r2SCAN+U gives KCuCl$_2$F (I4/mcm, #140) an enthalpy of formation of -1.68 eV/atom.

r²SCAN predicts that Ti$_6$C$_3$O$_2$ (C2/m, #12) has an average Bader charge of Ti of 1.52 e, an average Bader charge of C of -2.05 e and an average Bader charge of O of -1.49 e.

r²SCAN predicts that La$_3$SiO$_2$N$_3$ (Fmm2, #42) has a conduction-band effective mass of 1.30 m_e.

r2SCAN+U predicts that Li$_4$CoAlO$_6$ (C2, #5) has a distance between the nearest cobalt and oxygen atoms of 1.85 Å, a distance between the nearest aluminum and oxygen atoms of 1.89 Å and a distance between the nearest lithium and oxygen atoms of 1.97 Å.

r2SCAN+rVV10 predicts that CaLa$_5$Se$_8$ (I$\bar{4}$, #82) has an elastic tensor component C$_{11}$ of 121 GPa, an elastic tensor component C$_{12}$ of 35.0 GPa, an elastic tensor component C$_{13}$ of 41.9 GPa, an elastic tensor component C$_{33}$ of 118 GPa, an elastic tensor component C$_{44}$ of 27.8 GPa and an elastic tensor component C$_{66}$ of 26.9 GPa.

r²SCAN predicts that Ba$_3$MgPt$_2$O$_9$ (P6$_3$/mmc, #194) has a distance between the nearest platinum and oxygen atoms of 1.95 Å, a distance between the nearest magnesium and oxygen atoms of 2.06 Å and a distance between the nearest barium and oxygen atoms of 2.89 Å.

r2SCAN+rVV10 gives KErTe$_4$ (P4/nbm, #125) a conduction-band effective mass of 0.61 m_e.

r2SCAN+rVV10 predicts that C$_7$H$_{14}$Br$_2$O$_3$ (Pmn2$_1$, #31) has a volume per atom of 10.2 Å3/atom.

r2SCAN+U predicts that Eu$_2$Re$_6$S$_{11}$ (R$\bar{3}$c, #167) has an average europium spin moment with its induced spin polarisation included of 6.98 Bohr magnetons.

r²SCAN predicts that NiCrTiS$_4$ (Imma, #74) has a G-modulus of 44.3 GPa, a modulus of elasticity of 114 GPa, a lateral contraction ratio ν of 0.28, a density of 3.97 g/cc, a bulk modulus under hydrostatic loading of 86.1 GPa and a universal anisotropy index A^U of 0.17.

r²SCAN predicts that VFeCoIr (Pmmm, #47) has a number of electrons in occupied 3d states per V atom of 3.9, an E$_F$-referenced center of mass of the occupied V 3d partial DOS of -2.53 eV, a number of electrons in occupied 3d states per Fe atom of 6.7, an E$_F$-referenced center of mass of the occupied Fe 3d partial DOS of -3.01 eV, a number of electrons in occupied 3d states per Co atom of 7.8 and an E$_F$-referenced center of mass of the occupied Co 3d partial DOS of -2.39 eV.

r²SCAN gives SrRhIrP2 (P3221) a mean Sr Bader volume of 17.6 Å3, a mean Rh Bader volume of 17.9 Å3, a mean Ir Bader volume of 22.9 Å3 and a mean P Bader volume of 17.0 Å3.

r²SCAN predicts that RhGeRuO$_6$ (P4$_2$nm, #102) has a mean Rh Bader volume of 10.8 Å3, a mean Ge Bader volume of 6.3 Å3, a mean Ru Bader volume of 10.3 Å3 and a mean O Bader volume of 10.6 Å3.

r2SCAN+rVV10 gives Ba$_2$AgP (R3m, #160) a distance between the nearest barium and phosphorus atoms of 3.16 Å and a distance between the nearest barium and silver atoms of 3.52 Å.

r2SCAN+rVV10 predicts that RhF4 (P21/c) has a m$_e$* along c of 5.7 m_e and an electron effective mass along b of 6.4 m_e.

HSE06 predicts that Ca$_2$IrO$_4$ (Pbca, #61) has a theoretical E$_{gap}$ of 1.41 eV.

r²SCAN predicts that Ag$_{12}$GaAl$_6$ (R$\bar{3}$, #148) has a number of electrons in occupied 4d states per Ag atom of 9.8, an E$_F$-referenced center of mass of the occupied Ag 4d partial DOS of -5.60 eV, a number of electrons in occupied 4s states per Ga atom of 1.5, an E$_F$-referenced center of mass of the occupied Ga 4s partial DOS of -6.42 eV, a number of electrons in occupied 4p states per Ga atom of 2.6 and an E$_F$-referenced center of mass of the occupied Ga 4p partial DOS of -3.41 eV.

r²SCAN gives CaYSn$_2$ (Pmc2$_1$, #26) a NN Sn–Sn separation of 2.93 Å, a distance between the nearest calcium and tin atoms of 3.11 Å and a distance between the nearest yttrium and tin atoms of 3.20 Å.

r²SCAN predicts that La$_2$HfPd$_9$ (P4/mmm, #123) has an ε″ (interband, 3 eV) of 20 and an ε″ (interband, 5 eV) of 12.

r2SCAN+U shifted to the HSE06 gap gives Mn$_2$O(BO$_3$) (P2$_1$/c, #14) a static index of refraction (electronic only) of 2.05, an ε$_∞$ of 4.19, a refractive index n (λ = 589 nm) of 2.24, a birefringence Δn at long wavelengths of 0.305, a Δn at 589 nm of 0.572 and an energy at which direct absorption first reaches 1 per micrometre of 2.51 eV.

r²SCAN predicts that Zr$_2$NiIr (Pmn2$_1$, #31) has a mean Zr Bader volume of 14.0 Å3, a mean Ni Bader volume of 17.4 Å3 and a mean Ir Bader volume of 25.3 Å3.

r²SCAN gives Ba2Au17 (R-3m) an enthalpy of formation of -0.31 eV/atom.

r²SCAN predicts that Ni$_6$B$_2$As (Immm, #71) has an ε″ (interband, 3 eV) of 9.6 and an ε″ (interband, 5 eV) of 7.6.

r2SCAN+rVV10 predicts that Cs$_6$OBr$_3$ (R$\bar{3}$c, #167) has an EFG tensor eigenvalue V$_{zz}$ for Cs of -9.25 ×10²¹ V/m², a Cs quadrupolar asymmetry parameter η$_Q$ of 0.21, a magnitude of the Cs quadrupole coupling constant of 0.767 MHz, a frequency of the uppermost Cs NQR line of 0.164 MHz, an EFG tensor eigenvalue V$_{zz}$ for O of 0.07 ×10²¹ V/m² and an O quadrupolar asymmetry parameter η$_Q$ of 0.00.

r²SCAN predicts that Nb$_4$Rh$_5$Ga (Pmmm, #47) has an average Bader charge of Nb of 1.09 e, an average Bader charge of Rh of -0.94 e and an average Bader charge of Ga of 0.34 e.

r2SCAN+U predicts that Ag$_3$FeF$_8$ (P1, #1) has a number of electrons in occupied 4d states per Ag atom of 9.5, an occupied Ag 4d band center relative to the valence band maximum of -2.21 eV, a number of electrons in occupied 3d states per Fe atom of 5.5, an occupied Fe 3d band center relative to the valence band maximum of -6.40 eV, a number of electrons in occupied 2p states per F atom of 5.7 and an occupied F 2p band center relative to the valence band maximum of -3.82 eV.

r²SCAN gives LiTl$_3$Mo$_2$O$_8$ (P6$_3$mc, #186) a number of electrons in occupied 2p states per O atom of 4.8 and an occupied O 2p band center relative to the valence band maximum of -2.11 eV.

r²SCAN gives SrTiNbIr$_2$ (I$\bar{4}$m2, #119) a mean ε2 over 800–2500 nm (interband only, no Drude term) of 27.

r2SCAN shifted to the HSE06 gap gives CuCo4FeSe8 (F-43m) a static index of refraction (electronic only) of 4.49, an ε$_∞$ of 20.2, a refractive index n (λ = 589 nm) of 3.93, an energy at which direct absorption first reaches 1 per micrometre of 1.12 eV, a theoretical absorption onset relative to the band gap of 0.37 eV and an energy at which direct absorption first reaches 10 per micrometre of 1.13 eV.

r²SCAN gives MgPtPuO$_6$ (P$\bar{3}$1c, #163) a magnitude of the O quadrupole coupling constant of 6.54 MHz and a frequency of the uppermost O NQR line of 1.81 MHz.

r²SCAN gives Sr$_2$Ag$_2$F$_7$ (C2/m, #12) an enthalpy of formation of -2.73 eV/atom.

r²SCAN gives Ca$_2$Ni$_4$AlGe$_3$ (P$\bar{4}$m2, #115) a magnitude of the Al quadrupole coupling constant of 5.47 MHz and a frequency of the uppermost Al NQR line of 1.64 MHz.